Computed values

Compound  Space group  Theory  Remark  Formation energy per atom [eV per atom]
TiZr8  P6/mmm, #191  BLYP  doubtful: it includes the strain energy of another functional's geometry  0.0
BaNi2P3  P21/c, #14  GGA-PBEsol  -  -0.7
MgSc2Pt2  P4/mbm  HSE06 hybrid DFT  doubtful: it includes the strain energy of another functional's geometry  -1.1
La3Ir2PtSn3  P-62m, #189  HSE06 hybrid DFT  doubtful: it includes the strain energy of another functional's geometry  -1.0